r²SCAN+rVV10 gives rock-salt-structured BaO with Ba-site Mg substitution (2 in 16 f.u.) (one quasi-random cell, stress-free, space group Cm) (remark: not checked against measurements) a fractional contribution of oxygen to the valence band edge of 0.86, a fractional contribution of barium to the valence band edge of 0.14, a Ba contribution to the conduction band minimum of 0.82 and an O contribution to the conduction band minimum of 0.17.